Computed values

formula & symmetry & functional & result \\
\hline
Ra2ZrTaO6 & Fm-3m & r2SCAN & density 9.25 g/cm³; energy above competing phases 23 meV/atom; cohesive energy 6.65 eV/atom; states at Fermi level 0.21 per eV per atom \\
Mn4CoSb4 & C2/m & r2SCAN & density 7.15 g/cm³; cohesive energy 3.23 eV/atom; states at Fermi level 0.306 per eV per atom \\
ThCr2Si2-type LaIr₂Si₂ & - & r2SCAN+rVV10 & density 11.00 g/cm³; energy above competing phases -87 meV/atom; cohesive energy 6.93 eV/atom; states at Fermi level 0.32 per eV per atom \\
CuVMo3S8 & R3m & r2SCAN & density 4.79 g/cm³; energy above competing phases 104 meV/atom; cohesive energy 4.63 eV/atom \\
KAlTaO₃F₃ & Ima2, orthorhombic & r2SCAN & density 4.54 g/cm³; energy above competing phases 32 meV/atom; cohesive energy 5.94 eV/atom \\
Ag3Ga3Te2O12 & Ia-3d & r2SCAN & density 6.59 g/cm³; energy above competing phases 63 meV/atom; cohesive energy 4.01 eV/atom \\
Hf2NbRh2B3 & Cmcm & PBEsol & density 11.51 g/cm³; energy above competing phases 110 meV/atom; states at Fermi level 0.59 per eV per atom \\
PbFCl-type strontium fluoroiodide & - & r2SCAN+rVV10 & density 4.90 g/cm³; energy above competing phases -61 meV/atom; cohesive energy 4.60 eV/atom \\
Ca₆Mg₂Sb₂Te₅ & R3̄m, rhombohedral & r2SCAN+rVV10 & density 4.21 g/cm³; energy above competing phases 5 meV/atom; cohesive energy 3.91 eV/atom \\
Ba₁₁Ir₄O₂₄ & I4₁/a, tetragonal & r2SCAN & density 7.02 g/cm³; energy above competing phases -21 meV/atom; cohesive energy 5.23 eV/atom \\
ordered K₀.₅Li₀.₅YGeS₃ & P2₁/m, monoclinic & r2SCAN+rVV10 & density 3.28 g/cm³; energy above competing phases 85 meV/atom; cohesive energy 4.64 eV/atom \\
BiAsO₃ & P2₁2₁2, orthorhombic & r2SCAN & density 6.52 g/cm³; energy above competing phases 89 meV/atom; cohesive energy 3.99 eV/atom \\